formula; theory; energy relative to the starting structure [eV]
Si: silicon with 1 B and 1 C added, in charge state +1, structure 85f0d2; PBEsol; 0.12